[r2SCAN meta-GGA] MgNiGa5 intermetallic (space group P4/mmm): bulk modulus = 80 GPa
[r2SCAN meta-GGA] Al2 O7 Si2 (space group Pnma): bulk modulus = 60 GPa